Calculated properties

Q: What does PET-OMAD-S+D3(BJ) (machine-learned potential) give for InGaS₂ in P6̄m2, no. 187?
A: The volume is 22.3 Å³/atom.

Task: estimate the DFT (PBEsol) result for Ba3Hf2TiO9 in P-3m1.
Answer: formation energy -3.33 eV/atom

Q: What does PET-OMAD-S (machine-learned potential) give for Ba₂SrTi₃O₉ in P4mm, no. 99 (+2.4% isotropic strain within the (001) plane)?
A: The energy relative to the unstrained cell is 12.94 meV/atom and the mean in-plane stress, positive in tension is 6.769 GPa.

Task: estimate the WC result for Heusler VFe₂Al (-1% isotropic strain within the (110) plane) (remark: without LO-TO splitting).
Answer: highest zone-center phonon frequency 405 cm-1

Task: estimate the WC+SOC result for an ultrathin sheet of ZrSSe (strained -0.8% along both in-plane axes).
Answer: mean electron effective mass 0.37 m_e

Q: What does optB88-vdW give for NiAs-type BaO?
A: The volume is 20.8 Å³/atom.

Task: estimate the DFT (PBE) result for bazirite (BaZrSi₃O₉) ((0001) biaxial strain, ε∥ = -4.5%, ε⊥ = 0).
Answer: theoretical smallest direct gap 5.295 eV

Q: What does DFT (PBEsol) give for GeSiO₄ in Cmmm, no. 65 ([001] axis strained uniaxially by +2.4%)?
A: The lattice constant a is 6.002 Å, the lattice constant b is 6.080 Å, the lattice constant c is 2.846 Å, the density is 5.267 g/cm³, the mean distance to the nearest neighbour is 1.809 Å and the shortest distance from Ge to its first shell of neighbours is 1.875 Å.

Task: estimate the r2SCAN meta-GGA result for WRu₃O₈ in Pmmm, no. 47.
Answer: volume 10.7 Å³/atom

Task: estimate the rigid-ion Morse (force field) result for Sr₃ZrTiO₇ in I4mm, no. 107 (remark: without LO-TO splitting).
Answer: highest zone-center phonon frequency 996 cm-1

Q: What does PW91 give for Ni₂RuGe in Fm3̄m, no. 225 (remark: doubtful)?
A: The net magnetic moment is 0.08 μB/atom.

Q: What does DFT (PBEsol) give for Al3Ta3As8 in P-6?
A: The formation energy is 0.10 eV/atom.